Q: What does DFT-HSE06 give for Mg4Ni2GeO8 (I4/mmm)?
A: The HSE06 mean altermagnetic band splitting is 0.064 eV.

Task: estimate the a study of an altermagnet's splitting in HSE06 (with r2SCAN+U's k-mesh correction) result for LiNbO3-type manganese metastannate (remark: from a coarse k-mesh).
Answer: HSE06 mean altermagnetic band splitting 0.033 eV

Q: What does DFT-HSE06 give for TiRuO4 (I4_1md)?
A: The HSE06 mean altermagnetic band splitting is 0.175 eV.

Task: estimate the a test of r2SCAN+U's magnetic order (no splitting calculated) result for Fe11O16 (Cc) (remark: not an altermagnet).
Answer: HSE06 mean altermagnetic band splitting 0.000 eV

Task: estimate the a study of an altermagnet's splitting in HSE06 (with r2SCAN+U's k-mesh correction) result for Cu2CrO5 (C2/c) (remark: from a coarse k-mesh).
Answer: HSE06 mean altermagnetic band splitting 0.055 eV

Task: estimate the a study of an altermagnet's splitting in HSE06 (with r2SCAN's k-mesh correction) result for AlRuO4 (I41md) (remark: from a coarse k-mesh).
Answer: HSE06 mean altermagnetic band splitting 0.151 eV

Q: What does a test of r2SCAN's magnetic order (no splitting calculated) give for FeInReO6 (P-42_1m) (remark: not an altermagnet)?
A: The HSE06 mean altermagnetic band splitting is 0.000 eV.

Task: estimate the a test of r2SCAN+U's magnetic order (no splitting calculated) result for V4WO9 (P-1) (remark: not an altermagnet).
Answer: HSE06 mean altermagnetic band splitting 0.000 eV

Task: estimate the a study of an altermagnet's splitting in HSE06 (with r2SCAN+U's k-mesh correction) result for Cr3W2O10 (P4_2nm) (remark: from a coarse k-mesh).
Answer: HSE06 mean altermagnetic band splitting 0.237 eV

Task: estimate the a study of an altermagnet's splitting in HSE06 (with r2SCAN+U's k-mesh correction) result for beta-copper(II) orthovanadate (remark: from a coarse k-mesh).
Answer: HSE06 mean altermagnetic band splitting 0.032 eV

Task: estimate the DFT-HSE06 result for GeTcO4 (I4_1md).
Answer: HSE06 mean altermagnetic band splitting 0.175 eV

Task: estimate the a test of r2SCAN's magnetic order (no splitting calculated) result for Fe2ZrO4 (I-4) (remark: not an altermagnet).
Answer: HSE06 mean altermagnetic band splitting 0.000 eV

Q: What does a test of r2SCAN+U's magnetic order (no splitting calculated) give for β-V2O(PO4) (I4_1/amd) (remark: not an altermagnet)?
A: The HSE06 mean altermagnetic band splitting is 0.000 eV.

Q: What does a test of r2SCAN+U's magnetic order (no splitting calculated) give for vanadium dioxide (Pmn2_1) (remark: not an altermagnet)?
A: The HSE06 mean altermagnetic band splitting is 0.000 eV.

Task: estimate the DFT-HSE06 result for V3O4 (C2/c).
Answer: HSE06 mean altermagnetic band splitting 0.047 eV

Task: estimate the DFT-HSE06 result for Ni2PdF6 (P42/mnm).
Answer: HSE06 mean altermagnetic band splitting 0.033 eV

Q: What does a test of r2SCAN+U's magnetic order (no splitting calculated) give for BaCuB2O5 (C2) (remark: not an altermagnet)?
A: The HSE06 mean altermagnetic band splitting is 0.000 eV.

Task: estimate the a test of r2SCAN's magnetic order (no splitting calculated) result for SrCoN (Cmcm) (remark: not an altermagnet).
Answer: HSE06 mean altermagnetic band splitting 0.000 eV

Task: estimate the a test of r2SCAN+U's magnetic order (no splitting calculated) result for La2NiIrO6 (P2_1/c) (remark: not an altermagnet).
Answer: HSE06 mean altermagnetic band splitting 0.000 eV

Q: What does DFT-HSE06 give for iron(II) molybdate (I4_1md)?
A: The HSE06 mean altermagnetic band splitting is 0.132 eV.

Q: What does DFT-HSE06 give for CaFeVO5 (C2/c)?
A: The HSE06 mean altermagnetic band splitting is 0.029 eV.

Task: estimate the a test of r2SCAN+U's magnetic order (no splitting calculated) result for Cr2(OH)3Cl3 (Cm) (remark: not an altermagnet).
Answer: HSE06 mean altermagnetic band splitting 0.000 eV

Task: estimate the DFT-HSE06 result for MnMoTeO6 (P2_12_12).
Answer: HSE06 mean altermagnetic band splitting 0.029 eV

Task: estimate the a test of r2SCAN's magnetic order (no splitting calculated) result for KNa2NiO2 (I4/mmm).
Answer: HSE06 mean altermagnetic band splitting 0.000 eV

Q: What does a test of r2SCAN's magnetic order (no splitting calculated) give for Nd2Fe2O3Se2 (I4/mmm)?
A: The HSE06 mean altermagnetic band splitting is 0.000 eV.

Task: estimate the a test of r2SCAN's magnetic order (no splitting calculated) result for BaCrRuH7 (P4_2/mmc) (remark: not an altermagnet).
Answer: HSE06 mean altermagnetic band splitting 0.000 eV

Q: What does a test of r2SCAN+U's magnetic order (no splitting calculated) give for Zr11VO24 (P1) (remark: not an altermagnet)?
A: The HSE06 mean altermagnetic band splitting is 0.000 eV.

Task: estimate the DFT-HSE06 result for PbCuO2 (Imma).
Answer: HSE06 mean altermagnetic band splitting 0.046 eV

Task: estimate the a test of r2SCAN's magnetic order (no splitting calculated) result for Tb2Mn2O5 (Cm) (remark: not an altermagnet).
Answer: HSE06 mean altermagnetic band splitting 0.000 eV

Task: estimate the a study of an altermagnet's splitting in HSE06 (with r2SCAN's k-mesh correction) result for CuHgO2 (I4_1/a) (remark: from a coarse k-mesh).
Answer: HSE06 mean altermagnetic band splitting 0.084 eV

Task: estimate the a test of r2SCAN+U's magnetic order (no splitting calculated) result for trivanadium pentoxide (Cc).
Answer: HSE06 mean altermagnetic band splitting 0.000 eV

Task: estimate the a test of r2SCAN's magnetic order (no splitting calculated) result for cobalt(II) orthosilicate (Fddd) (remark: not an altermagnet).
Answer: HSE06 mean altermagnetic band splitting 0.000 eV